DFT results

At the DFT-PBE level, YbPd2Al3 (space group P6/mmm) shows a formation enthalpy of -0.78 eV per atom.

At the r2SCAN+rVV10 level, Na3Mn3BiP2 (space group C2/m) shows a formation enthalpy of -0.55 eV per atom.

At the DFT-PBE level, cubic Ir₃Sn₇ (space group Im-3m) shows a formation enthalpy of -0.24 eV per atom.

According to DFT-HSE06, hexagonal KSiBO₄ (space group P-6) has a formation enthalpy of -2.59 eV per atom.

At the DFT-r2SCAN level, LiFeAs (space group P-62m) shows a formation enthalpy of -0.40 eV per atom.

At the DFT-PBE level, Ta2WB5 (space group Amm2) shows a formation enthalpy of -0.58 eV per atom.

At the DFT-r2SCAN level, orthorhombic SrIrPt (space group Imma) shows a formation enthalpy of -0.64 eV per atom.

At the DFT-r2SCAN level, EuNi2 (space group P63/mmc) shows a formation enthalpy of -0.12 eV per atom.

According to r2SCAN+rVV10, tetragonal CoMnMoO₆ (space group P4₂nm) has a formation enthalpy of -1.92 eV per atom.

At the DFT-r2SCAN level, trigonal Mg₂CdBi₂ (space group P-3m1) shows a formation enthalpy of -0.15 eV per atom.

At the DFT-r2SCAN level, LaCoGa (space group P4/nmm) shows a formation enthalpy of -0.41 eV per atom.

According to r2SCAN+rVV10, monoclinic La₂IBr₂ (space group C2/m) has a formation enthalpy of -1.72 eV per atom.

At the DFT-r2SCAN level, ZrCu4In (space group F-43m) shows a formation enthalpy of -0.16 eV per atom.

According to DFT-r2SCAN, orthorhombic ZnZrN₂ (space group Pna2₁) has a formation enthalpy of -1.06 eV per atom.

At the DFT-r2SCAN level, B-type Nd2O3 (space group C2/m) shows a formation enthalpy of -3.61 eV per atom. Measurements on Nd2O3 (A-type hexagonal, P-3m1) find a formation enthalpy of -1810 kJ/mol (298 K).

According to DFT-r2SCAN, tetragonal CaCu₃O₄ (space group P4/mmm) has a formation enthalpy of -1.33 eV per atom.

According to r2SCAN+rVV10, CsCl-type rubidium bromide has a formation enthalpy of -1.99 eV per atom. In the lab, RbBr (Fm-3m) shows a formation enthalpy of -394.59 kJ/mol (298 K).

According to DFT-PBE, hexagonal YNi₂Al₃ (space group P6/mmm) (no spin) has a formation enthalpy of -0.64 eV per atom.

At the r2SCAN+rVV10 level, NaCo3O6 (space group C2/m) shows a formation enthalpy of -1.38 eV per atom.

At the DFT-PBE level, NaGaO2 (space group Pna21) shows a formation enthalpy of -1.85 eV per atom.

According to DFT-r2SCAN, NaAlSiO4 (space group P-6) has a formation enthalpy of -2.79 eV per atom. In the lab, NaAlSiO4 (nepheline, P63) shows a formation enthalpy of -2105.4 kJ/mol (298 K).

According to DFT-r2SCAN, monoclinic CdVF₄ (space group P2₁/c) has a formation enthalpy of -2.75 eV per atom.

According to DFT-r2SCAN, tetragonal MgCdBe₂Te₄ (space group I-4) has a formation enthalpy of -0.61 eV per atom.

At the DFT-r2SCAN level, perovskite lanthanum titanium oxynitride (space group Imma) shows a formation enthalpy of -2.95 eV per atom.